{"formula": "K2CuCl3", "sg": "No. 139", "xc": "MACE-MPA-0 (machine-learned potential)", "cell volume per atom [A^3/atom]": 28.3}
{"formula": "Sb2Se2Te", "sg": "No. 166", "case": "-1% uniaxial strain parallel to [0001]", "xc": "HSE06+D3", "computed Eg^dir [eV]": 0.818, "ΔE vs. the undeformed cell [meV atom⁻¹]": 0.284, "uniaxial stress (tension positive) [GPa]": -0.272}
{"formula": "Ag2O", "sg": "No. 166", "xc": "DFT-PBEsol", "DOS near EF (about ±0.2 eV) [states/eV per atom]": 0.721}
{"formula": "Hf3TiTa4Si4", "sg": "No. 38", "case": "-3% uniaxial strain parallel to [010]", "xc": "PET-OMat-S (machine-learned potential)", "ΔE vs. the undeformed cell [meV atom⁻¹]": 17.15, "uniaxial stress (tension positive) [GPa]": -10.79}
{"formula": "Fe3GaGe2", "sg": "P6/mmm", "xc": "PET-OMat-S (machine-learned potential)", "cell volume per atom [A^3/atom]": 14.5}
{"formula": "Zr2TaNbGe2", "sg": "No. 71", "case": "-2.4% (001) biaxial strain", "xc": "BEEF-vdW", "remark": "doubtful: the average over energy may be far from the value at the Fermi level itself, and can even change the other way", "DOS near EF (about ±0.2 eV) [states/eV per atom]": 0.454}
{"formula": "Al2GaP2As", "sg": "No. 71", "case": "under an applied pressure of 10 GPa", "xc": "DFT (r2SCAN)", "length of lattice vector a [Å]": 3.525, "b lattice parameter [Å]": 4.989, "c-axis length [Å]": 10.69, "volumetric mass density [g/cm^3]": 4.602, "mean NN distance [Å]": 2.450, "⟨d⟩ from the Al site to its 6 NNs [Å]": 2.500}
{"formula": "Y2Sn3Si2", "sg": "No. 12", "xc": "DFT (r2SCAN)", "enthalpy of formation [eV per atom]": -0.40}
{"formula": "KCaTa2O6", "sg": "No. 65", "xc": "SevenNet-0 (machine-learned potential)", "enthalpy of formation [eV per atom]": -2.79}
{"formula": "Hf4ZrS9Se", "sg": "No. 156", "xc": "SevenNet-l3i5+D3(BJ) (machine-learned potential)", "Hill-averaged shear modulus GH [GPa]": 27.71, "Young's modulus (Voigt–Reuss–Hill average) [GPa]": 68.79, "elastic stiffness c11 [GPa]": 130.5, "elastic stiffness c12 [GPa]": 33.51, "elastic stiffness c13 [GPa]": 15.34, "elastic stiffness c33 [GPa]": 53.20}
{"formula": "W5Se8", "sg": "C2/m", "xc": "PET-MAD-S 1.6 (machine-learned potential)", "cell volume per atom [A^3/atom]": 19.8}
{"formula": "Ga2Al2PSb3", "sg": "No. 5", "xc": "MACE-MPA-0 (machine-learned potential)", "lowest ω_opt(Γ) (< 0 if imaginary) [cm^-1]": 68.46}
{"formula": "MgMn4S4Te", "sg": "No. 119", "xc": "MS2", "total magnetic moment per atom [μB per atom]": 2.00}
{"formula": "Mg2SiTe4", "sg": "No. 121", "xc": "DFT (r2SCAN)", "cell volume per atom [A^3/atom]": 34.7}
{"formula": "Sc4S3Te3", "sg": "No. 8", "xc": "PET-OMat-S+D3(BJ) (machine-learned potential)", "cell volume per atom [A^3/atom]": 24.3}
{"formula": "trigonal BaSi2", "case": "-0.8% uniaxial strain parallel to [11-20]", "xc": "AM05", "DOS near EF (about ±0.2 eV) [states/eV per atom]": 0.333, "avg. Fermi velocity vF [10⁵ m/s]": 5.727}
{"formula": "Ga4P3Sb", "sg": "I-42m", "xc": "HLE17", "median energy of optical transitions [eV]": 4.372}
{"formula": "MnCu4Hg5", "sg": "No. 123", "case": "+1.2% (001) biaxial strain", "xc": "DFT-PBEsol", "remark": "doubtful", "ΔE vs. the undeformed cell [meV atom⁻¹]": 0.755}
{"formula": "MgScRhPt", "sg": "No. 131", "xc": "DFT-PBEsol", "DOS near EF (about ±0.4 eV) [states/eV per atom]": 0.293}
{"formula": "La3RhS2", "sg": "No. 139", "xc": "TM", "cell volume per atom [A^3/atom]": 25.5}
{"formula": "Nb3SiC", "sg": "Cmcm", "xc": "PET-MAD-S 1.6 (machine-learned potential)", "cell volume per atom [A^3/atom]": 14.4}
{"formula": "BaAuGe3", "sg": "I4mm", "xc": "MACE-MPA-0 (machine-learned potential)", "enthalpy of formation [eV per atom]": -0.45}
{"formula": "SrPdSn2", "sg": "No. 63", "xc": "HSEsol", "remark": "without LO-TO splitting", "top zone-centre optical mode [cm^-1]": 199}
{"formula": "Sc4CoRh5Sn4", "sg": "No. 6", "xc": "DFT (r2SCAN)", "computed band gap [eV]": 0.00}